1T-titanium diselenide (space group P-3m1, trigonal), two-dimensional crystal, 1 ML by rev-vdW-DF2 -> work function Φ 5.48 eV
InAlP2 (indium aluminum phosphide) (space group Pmc21, orthorhombic), (010)-oriented surface, 6.9 Å thin film by HSE06@PBE (remark: doubtful: the step to a band edge, which was taken from another method's bands, may not hold here) -> calculated band-gap energy 2.29 eV [measured: Al0.5In0.5P (alloy, F-43m): smallest direct gap 2.61 eV (film, 6e+17 carriers per cm³, p-type cladding layer in laser structure, photoreflectance)]
SiGe (space group Pmma, orthorhombic), (100)-oriented surface, film thickness: 5.9 Å, termination: H by vdW-DF-cx -> valence band maximum below the vacuum level 4.79 eV
schiavinatoite (BNbO4), neutral Nb vacancy (VNb), 36-atom simulation cell by DFT-PBE -> net spin magnetization integrated over the cell 5.001 Bohr magnetons, maximum local spin moment 0.521 Bohr magnetons